First-principles data

- monoclinic Ga₂S₃ [Cc], mobile electrons: HSE06+SOC thermopower S with 1e+18 carriers/cm³ at 300 K -327 μV/K, thermopower S with 1e+19 carriers/cm³ at 300 K -147 μV/K, thermopower S with 1e+20 carriers/cm³ at 300 K -46 μV/K
- Ca3SnH2 [Cmcm]: DFT (r2SCAN) strongest IR peak position 964 1/cm, IR intensity of the most intense mode 4840 km/mol, total integrated IR intensity 12208 km/mol, highest polar LO phonon frequency 1129 1/cm
- Zn₃Ga₂Cr₁₂S₂₄ [I-4m2]: DFT (r2SCAN) (remark: without LO-TO splitting) top zone-centre optical mode 389 1/cm
- CsSc₅S₈ [C2/m], for T = 300 K: DFT (r2SCAN) lattice thermal conductivity along the a axis 2.0 W/(m·K), b-axis lattice thermal conductivity 4.8 W/(m·K), lattice thermal conductivity along [001] 1.7 W/(m·K)
- LiNbO3-type ZnGeO₃ [R3c]: DFT (r2SCAN) αe 1.23, polaron binding energy for electrons 92 meV, polaron effective mass m*p (electron) 0.32 m0, Fröhlich α (holes) 4.32, hole-polaron binding energy Eb 338 meV, polaron effective mass mp* (holes) 9.8 m0
- Cs₃Nb₂Br₉ [P6₃/mmc], for T = 300 K: r2SCAN+rVV10 size of cubic forces relative to harmonic forces in per cent for classical thermal motion 22, 4ph percentage of the scattering rate of heat-carrying modes 14, percentage contribution of tunneling to thermal conductivity 20
- BaTe₂F₁₀ [C2/c], holes: r2SCAN+SOC thermopower S with 1e+18 carriers/cm³ at 600 K 794 μV/K, thermopower S with 1e+19 carriers/cm³ at 600 K 596 μV/K, thermopower S with 1e+20 carriers/cm³ at 600 K 397 μV/K, thermopower S with 1e+21 carriers/cm³ at 600 K 198 μV/K
- CaYCuTe2Se [Cmcm], holes: r2SCAN+SOC (remark: The undoped crystal's own electrons and holes change the coefficient by 10 μV/K or more up to 10¹⁹ per cm³ at 900 K, and the second set's often at heavier doping and lower temperature too. Those values hang on the gap, and on giving electrons and holes the same relaxation time. r2SCAN usually makes a gap too narrow. HSE06 gives these bands a gap of 1.01 eV) highest power factor normalised by the relaxation time at 300 K 4.6 ×10¹⁰ W/(m K² s), highest power factor normalised by the relaxation time at 600 K 14 ×10¹⁰ W/(m K² s), highest power factor normalised by the relaxation time at 900 K 24 ×10¹⁰ W/(m K² s)
- rock salt YSb: r2SCAN+rVV10 Y RMS displacement per axis at 298 K 0.086 angstrom, Sb RMS displacement per axis at 298 K 0.082 angstrom
- ZrOSe [P2₁3]: DFT (r2SCAN) Zr RMS displacement per axis at 0 K 0.034 angstrom, O RMS displacement per axis at 0 K 0.055 angstrom, Se RMS displacement per axis at 0 K 0.038 angstrom
- Sr2TbRuO6 [P21/c]: DFT (r2SCAN) first-neighbor distance r(Ru–O) 1.96 angstrom, first-neighbor distance r(Tb–O) 2.23 angstrom, first-neighbor distance r(Sr–O) 2.53 angstrom
- ordered In₀.₅Al₀.₅Sb [P-4m2]: DFT (r2SCAN) isotropic average of the static dielectric tensor 13.7, average polar phonon energy 26 meV, mean energy of the phonon modes ⟨Eph⟩ 20 meV
- Ba2Ag(PO4)2 [C2/m]: DFT (r2SCAN) energy above the ground-state hull 0.0 meV/atom, cohesive energy (E_coh) 5.39 eV per atom, ρ_calc 4.38 g/cm³
- ordered GaSb₀.₇₅As₀.₂₅ [P-43m], holes: HSE06+SOC thermopower S with 1e+18 carriers/cm³ at 900 K -11 μV/K, thermopower S with 1e+19 carriers/cm³ at 900 K 228 μV/K, thermopower S with 1e+20 carriers/cm³ at 900 K 180 μV/K
- KSmF₄ [Pnma]: DFT (r2SCAN) E_f -4.03 eV per atom
- BaRh₃Ga₂ [P6/mmm]: DFT (r2SCAN) plasma frequency 5.2 eV, vF,rms 0.70 ×10⁶ m/s, spin-summed Fermi-level DOS 0.39 per eV per atom, λ 0.36, transport electron-phonon coupling constant 0.31, energy below which phonons contribute 50% of the transport coupling constant λtr 11 meV